Simulation summary

Task: estimate the harmonic transition-state theory on RPBE//rev-vdW-DF2 result for the reaction Ir(cyclo[C(CH2CH2)CHCHCHCH])(chd)* → Ir(chd)* + cyclo[C(CH2CH2)CHCHCHCH]* on Ir(100) (chd: 1,3-cyclohexadiene).
Answer: log10 of the site-normalized backward rate constant in s⁻¹ at unit coverages, 300 °C -5.8

Q: What does harmonic transition-state theory on r²SCAN+rVV10//rev-vdW-DF2 give for the reaction SiH2I2* → SiH2I* + I* on Mo(110) (remark: the same calculation in rev-vdW-DF2 missed its lab check on barriers; it probably has a faster way to split; no saddle, as the path falls straight to the products; a reactant or product has no intact minimum; further bonds break past the saddle)?
A: The log10 of the site-normalized backward rate constant in s⁻¹ at unit coverages, 300 °C is -20.8.

Q: What does harmonic transition-state theory on rev-vdW-DF2 give for the reaction Ru(C2H5)Cp(CO)2* + O* → Ru(C2H4)Cp(CO)2* + OH* on Ru(10-15) (remark: this method missed its lab check on barriers; an adsorbate's ring lies on the surface, and has nearly left its metal)?
A: The log10 of the site-normalized backward rate constant in s⁻¹ at unit coverages, 300 °C is -16.0.

Task: estimate the harmonic transition-state theory on optB88-vdW//rev-vdW-DF2 result for the reaction Al(CH3CH(CH2)CH3)(EtCp)* → Al(EtCp)* + CH3CH(CH2)CH3* on Al-terminated Ni2Al3(10-11) (remark: the same calculation in rev-vdW-DF2 missed its lab check on barriers).
Answer: log10 of the site-normalized backward rate constant in s⁻¹ at unit coverages, 300 °C 3.8